Ti5W3In2 in #129
functional: r²SCAN
enthalpy of formation: -0.16 eV atom⁻¹

CuFeNbO6 in P42nm
functional: r2SCAN+U
enthalpy of formation: -1.70 eV atom⁻¹

VPS3 in #148
functional: r2SCAN+rVV10
enthalpy of formation: -0.79 eV atom⁻¹

FeGa2Sn in #129
functional: r²SCAN
enthalpy of formation: 0.06 eV atom⁻¹

ordered BiSb1.5P1.5 in #2
functional: r2SCAN+rVV10
enthalpy of formation: 0.03 eV atom⁻¹

FeRuIrAl in #99
functional: r²SCAN
enthalpy of formation: -0.51 eV atom⁻¹

Ga2RuO6 in #150
functional: r²SCAN
enthalpy of formation: -1.48 eV atom⁻¹

VS3 in #11
functional: r2SCAN+rVV10
enthalpy of formation: -0.79 eV atom⁻¹

LiZr2PS2 in #194
functional: r²SCAN
enthalpy of formation: -1.67 eV atom⁻¹

Ti3S4F in #1
functional: r2SCAN+rVV10
enthalpy of formation: -1.95 eV atom⁻¹

Fe3TiO6 in #1
functional: r2SCAN+U
enthalpy of formation: -2.13 eV atom⁻¹

Sr2Cu3Co2N3 in #38
functional: r²SCAN
enthalpy of formation: -0.30 eV atom⁻¹